When valence-band holes in ordered Mg0.25Zn0.75O (Cm) is calculated with HSE06 + spin-orbit coupling, the Seebeck coefficient S at T = 300 K and doping concentration 1e+18 cm⁻³ is 651 μV K⁻¹, the Seebeck coefficient S at T = 300 K and doping concentration 1e+19 cm⁻³ is 454 μV K⁻¹, the Seebeck coefficient S at T = 300 K and doping concentration 1e+20 cm⁻³ is 266 μV K⁻¹ and the Seebeck coefficient S at T = 300 K and doping concentration 1e+21 cm⁻³ is 117 μV K⁻¹.